First-principles data

Crystal  Case  Method  Remark  Initial-state O 1s core-level binding energy shift relative to the O average in the defect-free film [eV]  ΔE_B(O 1s, initial state) with respect to the same site in the defect-free cell [eV]
low-density amorphous InGaZnO4 (5.24 g/cm³)  O atom (bonded to 1 In and 3 Zn; 3.82 Å from the defect) at interstitial H (charge -1; as H on metal; nearest metals Ga at 1.6 Å, Zn at 2.4 Å, Zn at 2.4 Å, Zn at 2.8 Å and In at 3.0 Å)  DFT-r2SCAN  not checked against measurements; a learned potential made the glass; usually not the lowest form at this charge; without the cell's charged background, about 0.2 eV higher per unit of positive charge; with the core hole its sign may differ  -0.19  -0.11